compound	space group	case	method	remark	result
S on Se's site beside a vacancy of Se in the same plane in free-standing monolayer 2H-WSe2	-	-	rev-vdW-DF2	not checked against measurements	E_f(q=0) relative to α-S and solid Se 2.19 eV
reaction Cr(CO)4(PF3)⁺(g) → Cr(CO)3(PF3)(g) + CO⁺(g)	-	-	ωB97M-V//ωB97X-D3(BJ)	not checked against measurements; far from the other functionals; a ground state's spin is unsure	dissociation energy (T = 0 K) 8.27 eV
HCl-modified (1.4 nm⁻²) reconstructed a-SiO2 surface with OH	-	recoil ejection of H2O from the surface, H2O given 1.096 eV along the outward surface normal as one unit, without covalent bonds to the substrate, O 2.30 Å beneath the top atom, 1.45 nm² cell, T = 0 K, one MD run	r2SCAN molecular dynamics	may be off, as the trajectory didn't conserve energy well; a learned potential made the glass	restoring force on H2O at 128.91 fs 0.12 eV/Å; restoring force on H2O at 155.91 fs 0.08 eV/Å
monoclinic ZrO2	P2_1/c	nearest-neighbor Ca_Zr–v_O pair, charge +1, spin 1/2, on the O site with 3 Zr at a mean 2.09 Å, about C1 symmetry, nucleus: Zr with 7 O at 2.03 to 2.27 Å, 2.15 Å from the atom with the most spin	PBEsol on HSE06 geometries	this charge is never the stable one; the isotropic part is numerically unsure by about 3 MHz; the isotropic part lacks core polarization	isotropic component of the ⁹¹Zr hyperfine tensor 6.99 MHz